Computed values

[r2SCAN+rVV10//rev-vdW-DF2] SiCH2CHCH2 adsorbed on Si-terminated IrSi(011) (axes b < a < c) (remark: the same calculation in rev-vdW-DF2 missed its lab check): formation energy (against CH4(g), SiH4(g) and H2(g)) = 1.34 eV
[LAK on r2SCAN geometries] gallium zinc oxide (amorphous, 5 Ga per 1 Zn), O atom (neighbours Ga at 1.83 Å (which has 3 O), Ga at 1.87 Å (4 O), Zn at 1.89 Å (4 O); 3.31 Å from the defect) at an O vacancy (charge +1; the missing O was bonded to 3 Ga and 1 Zn; nearest metals Ga at 1.6 Å, Zn at 2.2 Å, Ga at 2.5 Å, Ga at 2.5 Å and Ga at 3.2 Å) (remark: not checked against measurements; a learned potential made the glass; this form is never the stable one in HSE06): isotropic ¹⁷O hyperfine coupling = -52.4 MHz, principal ¹⁷O hyperfine value (smallest in size) = -41.0 MHz, principal ¹⁷O hyperfine value (middle in size) = -41.2 MHz, principal ¹⁷O hyperfine value (largest in size) = -74.8 MHz
[HSE] β-trisilicon tetranitride, B dopant on a Si site paired with the N vacancy, charge -1, spin 1/2, on the N site with 3 Si at a mean 1.73 Å, about Cs symmetry, nucleus: B with 3 N at 1.47 to 1.50 Å, part of the defect, 3.37 Å from the atom with the most spin (remark: this charge is never the stable one; in a test radical the isotropic part was over 25% off the all-electron value): principal ¹¹B hyperfine value (smallest in size) = -0.33 MHz, principal ¹¹B hyperfine value (middle in size) = -0.88 MHz, principal ¹¹B hyperfine value (largest in size) = 1.70 MHz, core-polarization part of the isotropic ¹¹B hyperfine coupling = -0.18 MHz
[PBEsol on HSE06 geometries] wurtzite gallium mononitride (P63mc), Fe dopant on a Ga site paired with a H interstitial defect, charge 0, spin 2, about Cs symmetry, nucleus: Ga with 4 N at 1.92 to 1.96 Å, 3.4 Å from the atom with the most spin: quadrupole coupling eQVzz/h of ⁶⁹Ga = -4.61 MHz, net spin on the atom (in its Voronoi cell) = 0.014 electrons
[DFT-LDA] monoclinic HfO2, space group P21/c, doped with aluminum (12.5% of cation sites) and containing 3.12% compensating oxygen vacancies, polar-phase (111) in-plane lattice, ε_∥ = -2%, this phase in its lowest-energy epitaxial orientation, single quasirandom Hf28Al4O62 supercell (remark: not checked against measurements): shortest edge of the pseudocubic cell = 4.977 Å, middle edge of the pseudocubic cell = 5.040 Å, longest edge of the pseudocubic cell = 5.247 Å
[a collision-limit estimate on ωB97M(2)//PBE0-D3(BJ)] the gas-phase reaction ZrCl4(PMe3) → ZrCl4 + PMe3 (remark: not checked against measurements): log10 of an upper bound on the high-pressure rate constant in s⁻¹ (200 °C) = 7.2, log10 of an upper bound on the high-pressure rate constant in s⁻¹ (300 °C) = 9.1, log10 of an upper bound on the high-pressure rate constant in s⁻¹ (400 °C) = 10.5
[HSE06-D3(BJ)//r2SCAN+rVV10 with a ωB97M-V cluster correction] otherwise Cl-covered Si(001)-2×1, reaction CH3* + H* → CH4(g) (recombinative desorption) at the two atoms of one dimer (Si-CH3 and Si-H), 2.36 nm² cell (remark: not checked against measurements; the reference surface relaxed to a lower form): reaction energy (to the separated products) = 2.22 eV, reaction energy (to the adsorbed products, before desorption) = 1.98 eV, desorption energy of the gaseous product = 0.24 eV
[HSE] hydrogen interstitial near the heterointerface of an amorphous HfO2 film on amorphous Al2O3, 0.8 Å inside a-Al2O3 from interface 2, coordinated by 1 O (q = +1) or 2 Hf (q = -1) (remark: one site in one model; not converged with the cell's size; its depth differs with its charge; this method missed its lab check; includes rebonding): mass-weighted displacement ΔQ between the charge states (+1/-1) = 19.3 amu^½ Å
[optB88-vdW//rev-vdW-DF2] the reaction cyclo[C(CH(CH3)2)CH2CH2CH(CH3)CHCH]* → cyclo[C(CH(CH3)2)CH2CH2C(CH3)CHCH]* + H* on Ru(10-11) (remark: not checked against measurements): reaction energy (each species adsorbed separately) = -0.49 eV
[HISS] HfZrO4 (Pc), Cu on Hf's site, net spin 2 μB at charge -1 and 1 μB at charge -2 (remark: such values missed their lab check): relaxation energy (charge -1, from the geometry of charge -2) = 1.06 eV, Huang Rhys factor (charge -1, from the geometry of charge -2) = 20, effective phonon energy (charge -1, along the -1/-2 configuration coordinate) = 48 meV, relaxation energy (charge -2, from the geometry of charge -1) = 1.11 eV, Huang Rhys factor (charge -2, from the geometry of charge -1) = 24, effective phonon energy (charge -2, along the -1/-2 configuration coordinate) = 41 meV
[HSE] zinc-blende GaP (F-43m), Mn on Ga's site, in its lowest form at each charge (remark: not checked against measurements): transition level above the valence band top at a hydrostatic volume change of -1.5% (0/-1) = 0.243 eV, transition level above the valence band top at a hydrostatic volume change of +1.5% (0/-1) = 0.220 eV, transition level above the valence band top at -2% biaxial strain in the (001) plane in the most favourable orientation (0/-1) = 0.245 eV, transition level above the valence band top at +2% biaxial strain in the (001) plane in the most favourable orientation (0/-1) = 0.199 eV, transition level above the valence band top at +1% strain under uniaxial stress along [110] in the most favourable orientation (0/-1) = 0.224 eV
[r²SCAN] a-InGaZnO4 (cooling rate 270 K/ps), O atom (bonded to 1 Ga and 2 Zn; 3.78 Å from the defect) at an O vacancy (charge +2; the missing O was bonded to 2 In and 1 Zn; nearest metals Zn at 2.0 Å, In at 2.5 Å, In at 2.6 Å, Zn at 2.8 Å and Zn at 3.0 Å) (remark: such values missed their lab check; a learned potential made the glass; includes a lasting rearrangement of the glass): quadrupole coupling C_Q of ¹⁷O = -3.61 MHz, field-gradient asymmetry η = 0.87
[HISS] a-InGaZnO (In:Ga:Zn = 4:2:3) with one O atom replaced by F, averaged across sites (remark: a learned potential made the glass; not checked against measurements; the sites that gave a value needn't be typical): reaction energy of filling the O vacancy (negative if favourable) (from ½F2, charge +2 when empty and +1 when filled, Fermi level at the conduction band minimum) = -5.13 eV
[scalar-relativistic Hartree-Fock] an isolated pair of neutral Ge and Ru atoms, lowest electronic state found, relative to the separate atoms (remark: not checked against measurements): interaction energy (0.3 Å apart) = 8846.4 eV, interaction energy (0.35 Å apart) = 5922.2 eV, interaction energy (0.4 Å apart) = 4112.2 eV, interaction energy (0.45 Å apart) = 2974.0 eV, interaction energy (0.5 Å apart) = 2153.7 eV, interaction energy (0.6 Å apart) = 1129.0 eV
[PBE0-D3(BJ) on r2SCAN+rVV10 geometries] a-SiC:H with 42 at.% H (modeled as Si40C44H60), reaction Si-Si + H2O → Si-OH + H-Si of one molecule with one Si-Si bond, at one 2.49 Å bond picked for a low product, with the attacked Si bonded to 1 H, 2 C and 1 Si, and the leaving Si to 3 C and 1 Si at angles of 98°, 107° and 135° to the bond (remark: barely checked against measurements; the glass is a bond-switching model; probably about 0.2 eV too low, to judge by coupled cluster on molecules): transition-state energy (relative to the free gas and the empty glass) = 1.74 eV, activation barrier (from the molecule's lowest state beside the bond) = 1.95 eV
[HSE06-D3(BJ) on r2SCAN+rVV10 geometries] α-In2Se3 vdW bilayer stacked AcBbA BcCaB with fourfold coordination in the two inner cation planes, stacking listed bottom to top, anions in uppercase (remark: not checked against measurements; a layer's own planes slip at some shifts, so it may keep its form only by symmetry): electrostatic potential step (vacuum above minus below) = 1.3 mV
[r²SCAN] antipolar orthorhombic (Pbca) HfO2 with Si on 6.25% of the cation sites, clamped to the polar phase's (111) plane at +3% biaxial strain, in its own lowest orientation, one quasi-random Hf30Si2O64 cell (remark: not checked against measurements): energy relative to the monoclinic film = 96.2 meV per formula unit
[r²SCAN] Rh (elemental rhodium) (Fm-3m), Rh vacancy migration, self-diffusion: relaxation volume (in the lowest state) = -4.9 Å³, relaxation volume (at the transition state) = -1.9 Å³
[dielectric-dependent range-separated hybrid r2SCAN] Cr_Mo with an adjacent Se vacancy in freestanding single-layer 2H-MoSe2: highest stable charge = 1 e, lowest stable charge = -1 e
[HSE] 4H-carborundum, Mg dopant on a Si site paired with the Si vacancy, 4H polytype, charge +1, spin 3/2, on the quasi-cubic site of Si and the quasi-cubic site of Si, about C1 symmetry, nucleus: C with 3 Si at 1.84 to 1.86 Å, with the most spin, mean of 2 alike (remark: a state with opposed spins is lower; the ground state is unsure): principal ¹³C hyperfine value (smallest in size) = 14.9 MHz, principal ¹³C hyperfine value (middle in size) = 15.2 MHz, principal ¹³C hyperfine value (largest in size) = 77.9 MHz, core-polarization part of the isotropic ¹³C hyperfine coupling = -24.0 MHz
[HSE] interstitial C inside the layer in free-standing monolayer 2H-MoTe2 (remark: such values missed their lab check): transition level above valence band (+2/+1) = -0.10 eV, transition level below conduction band (+2/+1) = 1.67 eV, transition level relative to the vacuum level (+2/+1) = -5.31 eV, transition level above valence band (+1/0) = 0.23 eV, transition level below conduction band (+1/0) = 1.34 eV, transition level relative to the vacuum level (+1/0) = -4.99 eV
[scalar-relativistic r2SCAN] nitrogen–iodine neutral-atom pair in isolation, lowest-energy state found, with respect to the isolated atoms (remark: not checked against measurements): interaction energy (1.1 Å apart) = 42.28 eV, interaction energy (1.2 Å apart) = 24.68 eV, interaction energy (1.3 Å apart) = 13.58 eV, interaction energy (1.4 Å apart) = 6.724 eV, interaction energy (1.5 Å apart) = 2.581 eV, interaction energy (1.6 Å apart) = 0.150 eV
[optB88-vdW//r2SCAN+rVV10] OH-terminated wurtzite ZnO(0001) with a bridging hydroxyl density of 5.6 nm⁻², reaction BuSH → SBu* + H* (by S-H scission; BuSH = butanethiol), 1.08 nm² supercell (remark: not checked against measurements; other bonds change too; the polar slab has an unscreened field): reaction energy (from the separated reactants to the adsorbed products) = -1.94 eV
[r²SCAN] cobalt-doped HfO2 in the polar Pca2_1 phase, Co on 6.25% of cation sites with compensating V_O on 3.12% of O sites, stress-free, single Hf30Co2O62 special quasirandom structure, collective polarization reversal through the nonpolar tetragonal intermediate (remark: the same calculation in r2SCAN+rVV10 missed its lab check; real films switch at far lower fields): intrinsic coercive field from the path's steepest slope (forward) = 13.6 MV/cm, intrinsic coercive field from the path's steepest slope (backward) = 8.9 MV/cm
[r2SCAN+rVV10//rev-vdW-DF2] AlH(CH3)2* → AlH(CH3)* + CH3* on CH3-precovered, Al-terminated θ-CuAl2(001) (6.8 CH3/nm²), surface cell area 1.46 nm² (remark: this method puts whole depositions too far uphill; the surface itself rearranges; the layer rearranges into a higher form than its reference, and a lower one may exist): reaction energy (each species adsorbed separately) = 0.24 eV
[r²SCAN] calcium-doped HfO2 in the polar Pca2_1 phase, Ca on 3.12% of cation sites with compensating V_O on 1.56% of O sites, (001)-oriented film at -2% biaxial strain, single Hf31CaO63 special quasirandom structure, lowest unconstrained polarization-switching path found for 32 formula units (remark: not checked against measurements): switching barrier = 30.4 meV per formula unit
[r2SCAN+rVV10//rev-vdW-DF2] O2(ads) → 2 O(ads) on mixed-terminated (Al/Sc) Al3Sc(111) (remark: the same calculation in rev-vdW-DF2 missed its lab check; it probably has a faster way to split): activation barrier from the adsorbed reactant = 0.02 eV, energy of the transition state relative to the gas-phase reactant = -3.60 eV
[r²SCAN] NiSi (nickel monosilicide) (Pnma), unsupported (010) film with a thickness of 1.84 nm, made, 11-atomic-layer slab, ordered F adsorption on the top side at 3.5 × 10¹⁴ atoms/cm², conduction along [100] at 300 K, site-projected within atomic spheres: share of the ballistic conductance (on the adsorbed F) = 0.2 %, share of the ballistic conductance (layer 1 from the top, Ni/Si) = 10.5 %, share of the ballistic conductance (layer 2 from the top, Ni/Si) = 8.4 %, share of the ballistic conductance (layer 3 from the top, Ni/Si) = 8.0 %, share of the ballistic conductance (layer 4 from the top, Ni/Si) = 8.2 %, share of the ballistic conductance (layer 5 from the top, Ni/Si) = 8.6 %
[r2SCAN+rVV10//rev-vdW-DF2] loss of one B atom from adsorbed BBB to the Al/Co-terminated CoAl(110) surface, leaving B2* and B* (remark: the same calculation in rev-vdW-DF2 missed its lab check; the saddle has no imaginary mode on a rigid slab; the slab's lower magnetic state isn't used): activation barrier from the adsorbed reactant = 1.15 eV
[r2SCAN ΔSCF on r2SCAN+rVV10 geometries] clean monoclinic HfO2(-111) surface, F atom (bonded to S; one of 5 alike) of intact adsorbed SF6, 0.76 nm⁻² coverage (remark: not checked against measurements): initial-state part of the F 1s shift (relative to F bonded to S in gaseous SF6) = 0.78 eV
[DFT-LDA] ytterbium-doped HfO2 in the polar Pca2_1 phase, Yb on 12.5% of cation sites with compensating V_O on 3.12% of O sites, relaxed lattice parameters and positions (zero stress), one Hf28Yb4O62 SQS, no configurational averaging (remark: not checked against measurements): lattice constant a = 5.179 Å, lattice constant b = 5.008 Å, lattice constant c = 5.051 Å
[HISS] ordinary Si–Si bond with additional S in the vicinity of the interface of SiO2 with (001) silicon (model 3), 1.6 Å on the silicon side of interface no. 1 (remark: one site in one model; not checked against measurements): passivation reaction energy (negative if exothermic) exchanging atoms with orthorhombic S8 (Fermi level at mid-gap of Si) = -0.70 eV, passivation reaction energy (negative if exothermic) from H2S, releasing H2 (Fermi level at mid-gap of Si) = -0.21 eV